First-principles data

CuAsF5 [C2/c, No. 15]
functional: r2SCAN+rVV10 and HSE06
ε_∞: 2.50
lattice contribution to the static dielectric constant: 6.05
index of refraction: 1.58
optical birefringence: 0.178
normal-incidence reflectivity from ε_∞: 0.051
electronic polarizability: 7.25 Å³ per formula unit

C2H9N4NaO3S [P-1, No. 2]
functional: HSE06
ε_∞: 2.49
index of refraction: 1.58
optical birefringence: 0.194
normal-incidence reflectivity from ε_∞: 0.050
electronic polarizability: 15.3 Å³ per formula unit

CoFeSb4O12 [Cmmm, No. 65]
functional: HSE06
ε_∞: 4.18
index of refraction: 2.04
optical birefringence: 0.131
normal-incidence reflectivity from ε_∞: 0.118
electronic polarizability: 25.2 Å³ per formula unit

Ba2AgCuS2F2 [P-4m2, No. 115]
functional: r²SCAN
remark: has imaginary modes
ε_∞: 4.83
index of refraction: 2.20
optical birefringence: 0.278
normal-incidence reflectivity from ε_∞: 0.140
electronic polarizability: 21.6 Å³ per formula unit
highest polar longitudinal optical phonon frequency: 361 cm^-1

BaAg2SiTeSe3 [P1, No. 1]
functional: r2SCAN and r2SCAN+rVV10
ε_∞: 7.09
lattice contribution to the static dielectric constant: 6.05
index of refraction: 2.66
optical birefringence: 0.249
normal-incidence reflectivity from ε_∞: 0.206
electronic polarizability: 34.7 Å³ per formula unit

gadolinium oxide (Gd2O3) [Ia-3, No. 206]
functional: PBEsol
ε_∞: 4.53
lattice contribution to the static dielectric constant: 10.9
index of refraction: 2.13
optical birefringence: 0.000
normal-incidence reflectivity from ε_∞: 0.130
electronic polarizability: 9.92 Å³ per formula unit
experiment: electronic permittivity 4.41 (square of refractive index), refractive index 1.977 (C, at 589 nm)

In2Cr3F8 [P-1, No. 2]
functional: HSE06
ε_∞: 3.45
index of refraction: 1.86
optical birefringence: 0.451
normal-incidence reflectivity from ε_∞: 0.090
electronic polarizability: 23.5 Å³ per formula unit

SrAgBiSe3 [P2_1/m, No. 11]
functional: r2SCAN and r2SCAN+rVV10
ε_∞: 8.84
lattice contribution to the static dielectric constant: 23.3
index of refraction: 2.97
optical birefringence: 0.386
normal-incidence reflectivity from ε_∞: 0.247
electronic polarizability: 27.9 Å³ per formula unit